Computed values

[HSE06] an O vacancy in amorphous InGaZnO4 of low density (5.24 g/cm³) (remark: a learned potential made the glass; not checked against measurements; the RPA puts such levels lower in energy): standard deviation over samples of the transition level (+2/0, between each charge's most stable site) = 0.16 eV
[HISS] H_i in amorphous In2O3 (remark: a learned potential made the glass; not checked against measurements): standard deviation over samples of the transition level (+1/-1, between each charge's most stable site, counting only the hydride at -1) = 0.15 eV